First-principles data

Q: What does r2SCAN+rVV10 give for antipolar orthorhombic (Pbca) Hf0.5Zr0.5O2 with Sc on 6.25% of the cation sites and compensating vacancies on 1.56% of the O sites (clamped to the polar phase's (001) plane at +2% biaxial strain, in its own lowest orientation, one quasi-random Hf15Zr15Sc2O63 cell)?
A: The volume per cation site is 33.93 Å³ and the mean in-plane stress (positive if tensile) is 6.9 GPa.

Q: What does r2SCAN+rVV10 give for non-polar orthorhombic (Pbcn) HfO2 with Zr on 50% of the cation sites, with the dopants filling adjacent cation planes in turn, normal to the polar phase's b axis (stress-free, Hf16Zr16O64 cell)?
A: The volume per cation site is 36.67 Å³.

Task: estimate the r2SCAN+rVV10 result for polar orthorhombic Hf0.5Zr0.5O2 (space group 29) with cation-site Gd at 12.5% and compensating O vacancies on 3.12% of the O sublattice ((111) film at +2% biaxial strain, one quasi-random Hf14Zr14Gd4O62 cell) (remark: the polar phase is strongly distorted).
Answer: volume per cation site 35.01 Å³, mean polar displacement of the anions from their fluorite sites 0.208 Å and mean in-plane stress (positive if tensile) 5.2 GPa

Q: What does r2SCAN+rVV10 give for Zn/W co-substituted wurtzite AlN with cation-site fractions of 6.25% Zn and 2.08% W (stress-free, one quasi-random Al44Zn3WN48 cell, lowest unconstrained path found for polarization reversal in 48 formula units)?
A: The volume per cation site (at the transition state) is 21.49 Å³, the c/a ratio (at the transition state) is 1.617 and the computed band gap (at the transition state) is 2.02 eV.

Q: What does r2SCAN+rVV10 give for tetragonal P42/nmc HfO2 with Y substituting 6.25% of the cation sites and charge-compensating vacancies on 1.56% of the O sites (clamped to the polar phase's (111) plane at -2% biaxial strain, in its own lowest orientation, one quasi-random Hf30Y2O63 cell) (remark: the tetragonal cell is distorted, and is tetragonal only on average)?
A: The volume per cation site is 33.43 Å³ and the mean in-plane stress (positive if tensile) is -1.4 GPa.

Q: What does r2SCAN+rVV10 give for non-polar orthorhombic (Pbcn) HfO2 with Y on 6.25% of the cation sites, compensating vacancies on 1.56% of the O sites and uncompensated vacancies on 1.56% of the O sites (stress-free, one quasi-random Hf30Y2O62 cell) (remark: an electronic state is unsure)?
A: The volume per cation site is 36.49 Å³.

Task: estimate the r2SCAN+rVV10 result for polar orthorhombic Hf0.5Zr0.5O2 (space group 29) with cation-site Ga at 6.25% and compensating O vacancies on 1.56% of the O sublattice ((111) film at -1% biaxial strain, one quasi-random Hf15Zr15Ga2O63 cell, uniform polarization reversal with the polar and spacer layers swapping roles).
Answer: volume per cation site (at the transition state) 33.45 Å³ and computed band gap (at the transition state) 4.09 eV

Task: estimate the r2SCAN+rVV10 result for polar orthorhombic (Pca21) Hf0.5Zr0.5O2 with Ge on 6.25% of the cation sites ((001) film at -1% biaxial strain, one quasi-random Hf15Zr15Ge2O64 cell, lowest unconstrained path found for polarization reversal in 32 formula units).
Answer: volume per cation site (at the transition state) 33.06 Å³ and computed band gap (at the transition state) 4.53 eV

Q: What does r2SCAN+rVV10 give for polar orthorhombic (Pca21) ZrO2 with Ce on 6.25% of the cation sites ((001) film at -2% biaxial strain, one quasi-random Zr30Ce2O64 cell, uniform polarization reversal through the tetragonal structure)?
A: The volume per cation site (at the transition state) is 33.50 Å³ and the computed band gap (at the transition state) is 2.60 eV.

Q: What does r2SCAN+rVV10 give for HfO2 in space group Pca2₁ (No. 29) ((011) film at +2% biaxial strain, uniform polarization reversal with oxygen crossing the cation planes, through Pbcm)?
A: The volume per cation site (at the transition state) is 32.84 Å³ and the computed band gap (at the transition state) is 4.94 eV.

Q: What does r2SCAN+rVV10 give for (Ga,Ta)-codoped Hf0.5Zr0.5O2 in the non-polar Pbcn phase, with Ga on 6.25% and Ta on 6.25% of cation sites (stress-free, one quasi-random Hf14Zr14Ga2Ta2O64 cell)?
A: The volume per cation site is 35.92 Å³.

Q: What does r2SCAN+rVV10 give for polar orthorhombic (Pca21) ZrO2 with Sn on 18.8% of the cation sites (stress-free, one quasi-random Zr26Sn6O64 cell)?
A: The volume per cation site is 34.06 Å³ and the mean polar displacement of the anions from their fluorite sites is 0.246 Å.